Simulation summary

Compound  Symmetry  System  Method  Remark  Result  observed
Ba-Co-Al compound Ba₂CoAl  R3m, No. 160  -  vdW-DF-cx  -  DOS within ~0.2 eV of EF 0.966 states/eV per atom; average electron speed at the Fermi level 2.362 10⁵ m/s  -
InGa₃NAs₃  Pm, No. 6  -  MS-PBEl  -  DOS within ~0.2 eV of EF 0.043 states/eV per atom  -
Zr₃Ti₃Ge₂As  P-62m, No. 189  under biaxial strain of +2% in the (0001) plane  r²SCAN  without LO-TO splitting  highest phonon wavenumber at q = 0 (without LO–TO splitting) 301 cm⁻¹  -
grossite (calcium dialuminate)  -  -  GGA-PBEsol  -  ΔEf -3.08 eV/atom  formation enthalpy -950.7 kcal/mol (298 K)
Ti-Ni-Pd compound TiNiPd₂  P4/mmm, No. 123  -  EAM (force field)  -  maximum phonon frequency at Γ (simulation cell) 287.5 cm⁻¹; TiNi₃–TiPd₃ mixing energy (Pm-3m endmembers as reference) 29.61 meV/atom  -
KClF₆  R-3, No. 148  +1.5% strain applied along the [11-20] axis  r2SCAN+D3(BJ)  -  frequency of the lowest Γ-point optical mode (negative values denote imaginary frequencies) 69.33 cm⁻¹; ⟨ε∞⟩ 2.502; long-wavelength index of refraction (isotropic average) 1.582  -
cesium iridium selenide CsIrSe₂  P-3m1, No. 164  in the CsIrS₂ lattice  HSE  -  calculated bandgap 1.84 eV  -
B2 AuMg  Pm-3m  +1.5% biaxial strain in the (001) plane  MACE-MPA-0 (machine-learned potential)  -  frequency of the lowest Γ-point optical mode (negative values denote imaginary frequencies) 177.2 cm⁻¹  -
niobium molybdenum tungsten boride Nb₃Mo₂WB₆  C2, No. 5  -  GGA-PBEsol  -  DOS within ~0.4 eV of EF 0.358 states/eV per atom; polycrystalline shear modulus in the Voigt-Reuss-Hill approximation 204.2 GPa; VRH-averaged elastic modulus E 501.6 GPa; Poisson's ratio νH in the Hill approximation 0.228; longitudinal sound speed in the polycrystalline material 7.883 km s⁻¹; vt (polycrystal) 4.679 km s⁻¹  -
MAX-phase Ti₂AlN  -  -  MS-B86bl  -  mean atomic volume 13.2 Å³ per atom  -
scandium indium aluminum nitride ScInAl₂N₄  P2/m, No. 10  under 2 GPa  GGA-PBEsol  -  frequency of the lowest Γ-point optical mode (negative values denote imaginary frequencies) 155.6 cm⁻¹; orientation-averaged phonon thermal conductivity at 300 K 15.44 W/m·K; direction-averaged lattice contribution to the thermal conductivity at 300 K with every element isotopically pure 15.46 W/m·K  -
YPt2NiB  P4/mmm  -  r²SCAN  -  frequency of the lowest Γ-point optical mode (negative values denote imaginary frequencies) -91.10 cm⁻¹  -
Ga₃AlN₃As  Cm, No. 8  -  r²SCAN  -  frequency of the lowest Γ-point optical mode (negative values denote imaginary frequencies) 83.60 cm⁻¹  -
rubidium lithium tungsten oxide RbLiWO₄  I-4, No. 82  -2.4% strain applied along the [001] axis  HSE  -  mean atomic volume 19.0 Å³ per atom  -
lead tin sulfide Pb₃SnS₄  C2/m, No. 12  -  PET-MAD-S 1.6 (machine-learned potential)  -  ΔEf -0.63 eV/atom  -
calcium iron sulfide CaFe₂S₄  I4/m, No. 87  -  HSE03  doubtful  electron effective mass 1.97 mₑ  -
Sn6SiC  P3m1  -  HSE  -  mean atomic volume 28.1 Å³ per atom  -
V-Mo compound V₅Mo₃  Pmm2, No. 25  -  HSE  -  mean atomic volume 13.8 Å³ per atom  -
YBrCl₂  P1, No. 1  -  LDA  -  mean atomic volume 28.9 Å³ per atom  -
Ca2MgAl3  R-3m  -  GGA-PBEsol  -  bulk resistivity × MFP, basal plane 10.24 10⁻¹⁶ Ω m²; ρλ along the c-axis 14.37 10⁻¹⁶ Ω m²; Poisson's ratio νH in the Hill approximation 0.204; longitudinal sound speed in the polycrystalline material 6.576 km s⁻¹; vt (polycrystal) 4.008 km s⁻¹; Debye temperature ΘD from the average sound velocity 468.4 K  -
GaAl₃N₃Sb  Amm2, No. 38  -  r²SCAN  -  calculated density 4.641 g cm⁻³; average nearest-neighbor distance 2.030 Å; a-axis length 3.227 Å; unit-cell parameter b 7.119 Å; unit-cell edge length c 9.795 Å; average nearest-neighbor distance at the 4-coordinate Sb site 2.485 Å  -
SrYAu2Ga2  P-3m1  -  LDA  -  calculated bandgap 0.00 eV  -
scandium indium nitride Sc₄In₃N₇  R3m, No. 160  -  DD-r2SCANH  -  calculated bandgap 1.94 eV  -
Ag-Zn-Ga compound Ag₂ZnGa  I-4m2, No. 119  -  GGA-PBEsol  -  ΔEf -0.03 eV/atom  -